Within r2SCAN, SnSi5C6 (space group Cm) ((001)-plane biaxial strain: -1.2%) is found to have a mean electron effective mass of 0.30 m_e.
Experiment gives SiO2 (amorphous) an electron mass of 0.5 m_e (film, tunnelling effective mass, thermally grown thin oxide, Fowler-Nordheim tunnelling). Within PBEsol, high quartz (SiO2) ((10-10)-plane biaxial strain: +1.6%) is found to have a mean electron effective mass of 0.52 m_e.
Within PBEsol, ZrGeSiO6 (space group P2) is found to have a mean electron effective mass of 0.78 m_e.
Experiment gives unstrained WO3 (P21/c) an electron mass of 0.9 m_e (298 K, approximate value). Within r2SCAN, WO3 (space group Pm-3m) (-3% [110] uniaxial strain) (remark: doubtful) is found to have a mean electron effective mass of 0.26 m_e.
Al2MgSiO6 (space group P-3m1) ((0001)-plane biaxial strain: +1.5%) was studied in PBE+D3(BJ), where its mean electron effective mass equals 0.46 m_e.
Within PBEsol, Na2Hf3Cl8 (space group R3m) (+1.5% biaxial strain in the (11-20) plane) (remark: doubtful: the gap is so narrow that the bands may be inverted) is found to have a mean electron effective mass of 0.85 m_e.
GeSiS2Se2 (space group C2) (C2 order with 50% unlike pairs) was studied in rSCAN, where its mean electron effective mass equals 0.51 m_e.
TiHfPb2O6 (space group P4mm) (+1.6% (110) biaxial strain, out-of-plane dimension fixed) was studied in PBEsol (remark: doubtful), where its mean electron effective mass equals 0.98 m_e.
Within PBEsol, Al2Ga2GeO8 (space group C2/m) (+1% [010] uniaxial strain) is found to have a mean electron effective mass of 0.33 m_e.
Within LDA, NbTaNa2O6 (space group R3) is found to have a mean electron effective mass of 2.66 m_e.
TiSiC2 (space group P6_3mc) ((0001)-plane biaxial strain: -2%) was studied in PBEsol, where its mean electron effective mass equals 0.33 m_e.
A two-dimensional crystal of ordered WSe1.5Te0.5 (+0.8% equibiaxial in-plane strain) was studied in PBE, where its mean electron effective mass equals 0.35 m_e.